Computed values

[WC] Al₂PSb(112̄0) slab (R3m), 8.2 Å thin film: ionization potential (IP) = 5.0 eV
[PET-MAD-S 1.6+D3(BJ) (machine-learned potential)] TiMo₃S₆Se₂ (Cm), ultrathin sheet, 2-layer slab: cleavage energy E_cl = 0.5 J/m²
[DFT-r2SCAN] InAlN₂(112̄0) slab (P3m1), 10.0 Å thin film (remark: doubtful: it includes the strain energy of another functional's geometry): E_surf = 1.5 J/m²
[HSE06@PBE] Mg₂PBr(112̄0) slab (R3m), 8.5 Å thin film: computed bandgap energy = 1.9 eV
[DFT-PBEsol] RbNaTa₄O₁₂ (F4̄3m): volume per atom = 16 Å^3/atom
[PBEsol0] SnGeO4 (P-421m): computed largest gap near E_F = 3.576 eV, computed HOMO-LUMO gap = 3.576 eV
[DFT-PBEsol] CaLa (Pm3̄m): average DOS within approximately ±0.4 eV of the Fermi level = 1.461 states/eV per atom, G_VRH = 15.33 GPa, polycrystalline Young's modulus (Hill) = 38.22 GPa, C11 = 33.67 GPa, C12 = 20.89 GPa, C44 = 27.15 GPa
[DFT-PBEsol] Mn₃Pt(0001) slab (P6₃/mmc), 4.0 Å thin film (remark: doubtful: it includes the strain energy of another functional's geometry): E_surf = 2.8 J/m²
[r²SCAN+D3(BJ)] H₂CdO₂ (P3̄m1): length of lattice vector a = 3.512 Å, c-axis lattice parameter = 4.565 Å, crystallographic density D_x = 4.987 g/cc, mean distance to the closest neighbouring atom = 1.236 Å, average interlayer distance d = 4.565 Å [measured: a = 3.475, c = 4.67 Å, density = 4.8 g/cm³ (298 K)]
[DFT-PBEsol] NaScZn₄N₄(100) slab (P2/m), 17.3 Å thin film: ionization potential (IP) = 3.8 eV
[r²SCAN+D3(BJ)] Heusler LiPd₂Ge, neutral Ge vacancy, simulation box of 32 atoms (remark: doubtful: the average over energy may be far from the value at the Fermi level itself, and can even change the other way): average DOS within approximately ±0.4 eV of the Fermi level = 0.434 states/eV per atom
[DFT (LDA)] wurtzite ZnSe (P63mc), (11-20) surface, 6.0 Å film: computed smallest direct gap = 2.579 eV [measured: bulk ZnSe (wurtzite, P63mc): band gap = 2.8 eV (0 K, direct)]